α-Al2O3, rhodium interstitial (Rh_i), charge +1, spin 1, about S6 symmetry, nucleus: Rh with 6 O at 2.15 Å and 2 Al at 2.24 Å, part of the defect and with the most spin | DD-PBE0 on HSE06 geometries (remark: transition-metal guests' couplings missed their lab check; the orbital term is left out, and may be large) | Fermi contact hyperfine coupling of ¹⁰³Rh: 80.1 MHz | anisotropic ¹⁰³Rh hyperfine constant b (A∥ = a + 2b): 3.11 MHz